Computed values

| Formula | System | Method | Remark | net areal charge density σ_Bader of the lower NiAl [e/nm²] | net Bader charge per unit area of the TaN [e/nm²] | net areal Bader charge of the upper NiAl layer [e/nm²] |
|---|---|---|---|---|---|---|
| CsCl-type NiAl(110) / NaCl-type TaN(111) (3 atomic planes, Ta-terminated) / CsCl-type NiAl(110) junction | stacking sequence from the bottom, 8:11:8 surface-cell match, coherency strain at most 2.4%, relative azimuthal rotation of close-packed rows between neighbours 8° then 8° | r2SCAN meta-GGA | an idealized interface | -1.2 | 2.4 | -1.2 |